Computed values

optB88-vdW gives the Ta-Nb compound Ta₅Nb [#47] a density of states within about 0.2 eV of the Fermi energy of 1.131 states/eV per atom. LDA (VWN) gives gallium(III) antimonide (GaSb) [#123] a density of states within about 0.2 eV of the Fermi energy of 0.470 states/eV per atom and a mean magnitude of the group velocity on the Fermi surface of 9.871 10⁵ m/s. PBEsol+SOC gives ordered W₀.₈₇₅Mo₀.₁₂₅ [#115] (remark: doubtful) a density of states within about 0.2 eV of the Fermi energy of 0.381 states/eV per atom. optB88-vdW predicts that titanium monosilicide (TiSi) [#65] ((001) in-plane biaxial strain of -3%) has a density of states within about 0.2 eV of the Fermi energy of 0.553 states/eV per atom, an elastic strain energy of 15.23 meV/atom and a mean in-plane stress σ∥ (positive = tensile) of -5.737 GPa. PBE predicts that HgSnSe2 [R-3m] has a density of states within about 0.2 eV of the Fermi energy of 0.404 states/eV per atom and a mean magnitude of the group velocity on the Fermi surface of 6.446 10⁵ m/s. PBEsol predicts that WGeSi [#8] (+3% uniaxial strain parallel to [010]) has a density of states within about 0.2 eV of the Fermi energy of 0.158 states/eV per atom, an elastic strain energy of 15.75 meV/atom and a longitudinal stress in uniaxial tension (+) or compression (−) of 11.64 GPa. rev-vdW-DF2 predicts that TiHfCN [#8] has a density of states within about 0.2 eV of the Fermi energy of 0.317 states/eV per atom. LDA gives the Hf-Ta compound HfTa [#123] a density of states within about 0.2 eV of the Fermi energy of 1.364 states/eV per atom and a mean magnitude of the group velocity on the Fermi surface of 4.488 10⁵ m/s. r2SCAN+D3(BJ) predicts that ordered Ga₁.₅Al₀.₅NAs [#156] (pressure: 2.5 GPa) has a density of states within about 0.2 eV of the Fermi energy of 0.119 states/eV per atom. PBEsol gives the copper indium tin oxide CuIn₂SnO₆ [#187] ((0001) in-plane biaxial strain of -0.5%) a density of states within about 0.2 eV of the Fermi energy of 0.262 states/eV per atom, a spin polarisation in the vicinity of the Fermi level of 64.93 %, a largest single-site spin moment (m_max) of 0.543 Bohr magnetons, an elastic strain energy of 0.622 meV/atom and a mean in-plane stress σ∥ (positive = tensile) of -1.249 GPa. PBE predicts that the Rh-Co-Al compound RhCoAl₂ [#123] (uniaxial [100] strain of +1.5%, laterally clamped) has a density of states within about 0.2 eV of the Fermi energy of 0.397 states/eV per atom, a mean magnitude of the group velocity on the Fermi surface of 3.644 10⁵ m/s, an elastic strain energy of 2.751 meV/atom and a longitudinal stress in uniaxial tension (+) or compression (−) of 4.764 GPa. r2SCAN predicts that the tungsten niobium oxide WNbO₄ [#65] ((001) in-plane biaxial strain of +4.5%) has a density of states within about 0.2 eV of the Fermi energy of 0.466 states/eV per atom. PBE predicts that the Al-Cu compound AlCu [#166] ((101̄0) biaxial strain, ε∥ = +1%, ε⊥ = 0) has a density of states within about 0.2 eV of the Fermi energy of 0.322 states/eV per atom, an elastic strain energy of 1.868 meV/atom and a mean in-plane stress σ∥ (positive = tensile) of 2.276 GPa. LDA predicts that ordered PbGe₀.₅Sn₀.₅ [#156] (pressure: 2 GPa) has a density of states within about 0.2 eV of the Fermi energy of 0.354 states/eV per atom. LDA predicts that the strontium tantalum ruthenium silicide SrTaRu₂Si₂ [#99] has a density of states within about 0.2 eV of the Fermi energy of 0.687 states/eV per atom. WC gives tetragonal zirconium trialuminide a density of states within about 0.2 eV of the Fermi energy of 0.269 states/eV per atom.